InAl7N8 (space group Cm), hydrogen interstitial (H_{i}), an ordered alloy by HSE06 -> closest hydrogen–nitrogen distance, charge state +1 1.02 Å, closest hydrogen–aluminum distance, charge state -1 1.77 Å